Simulation summary

We ran PBEsol+SOC on Y2LuFeO (P4/mmm) (at 15 GPa) and found that its net magnetic moment is 0.4 μB per atom.

When Pt₅PdCo₂ (#139) (uniaxial strain ∥ [001]: +1.2%) is calculated with MS0, the net magnetic moment is 0.8 μB per atom.

We ran hybrid DFT (HSE06) on MnZr₃O (#221) (uniaxial strain ∥ [110]: -3%) and found that its net magnetic moment is 0.6 μB per atom.

When RhBaAsO₆ (#149) is calculated with PBEsol+SOC, the net magnetic moment is 0.2 μB per atom.